DFT results

Ca2CrNbO6 (P21/c) by r2SCAN+U => calculated minimum direct band gap 2.53 eV
lead aluminate (I-4) by DFT-PBE => calculated minimum direct band gap 3.52 eV